[r2SCAN] InCo2Hf2, (100)-cut slab, about 7 Å thick (on the ordered crystal's own axes), with Mn for the outermost Co: net moment = 0.78 μB/atom
[PBEsol] Mn5Ge [Cmmm, No. 65], (100) face, 3.7 Å film (remark: doubtful): net moment = 1.25 μB/atom
[PBEsol] PdGdSb, (10-10)-cut slab, about 8 Å thick, with Au for the outermost Pd: net moment = 2.40 μB/atom
[r2SCAN] Co4RhIr3 [R3m, No. 160]: net moment = 1.02 μB/atom